First-principles data

low-cristobalite SiO2 (101) facet terminated by single silanols at 4.9/nm², C atom (in C3H7Cl2HfO; bonded to H, O and 2 C) of the adsorbed product of the step O-HfCl3* + iPrOH → O-HfCl2(OiPr)* + HCl (earlier: HfCl4 binds at O-H and loses Cl as HCl), adsorbed at an areal density of 0.61/nm² | r2SCAN ΔSCF on r2SCAN+rVV10 geometries (remark: its lab check passed, but had no case like this; the product may have lower forms) | C 1s XPS binding energy referred to the vacuum level of the surface before adsorption and calibrated to a single measured peak 291.96 eV